Computed values

ferroelectric Pca2_1 Hf0.5Zr0.5O2(001) film sandwiched between Mo(110) electrodes under short-circuit conditions, 8 cation planes thick, ordered alloy, bcc Mo strained to fit the film, abrupt single-domain model, polarization counted from cubic fluorite, with 1/2 H added for each outermost cation at its top interface by LDA on r2SCAN+rVV10 geometries (remark: not checked against measurements; such voltages were far off in lab checks, mostly with the wrong sign) -> built-in voltage V_bi (top minus bottom electron barrier, D = 0) 0.13 V
a shorted capacitor of polar (Pca21) Hf0.5Zr0.5O2 (111) between Ru(0001) electrodes, 6 cation planes thick, ordered alloy, hcp Ru strained to fit the film, abrupt single-domain model, polarization counted from cubic fluorite, with 1/2 O removed and 1/2 N added for each outermost cation at its top interface by PBEsol on r2SCAN+rVV10 geometries (remark: not checked against measurements; such voltages were far off in lab checks, mostly with the wrong sign) -> built-in voltage V_bi (top minus bottom electron barrier, D = 0) -0.21 V
ferroelectric Pca2_1 Hf0.5Zr0.5O2(001) film sandwiched between W(110) electrodes under short-circuit conditions, 8 cation planes thick, ordered alloy, bcc W strained to fit the film, abrupt single-domain model, polarization counted from cubic fluorite, with Ta in place of all the outermost cations and 1/2 O added for each outermost cation at its top interface by PBEsol on r2SCAN+rVV10 geometries (remark: not checked against measurements; such voltages were far off in lab checks, mostly with the wrong sign) -> built-in voltage V_bi (top minus bottom electron barrier, D = 0) -0.17 V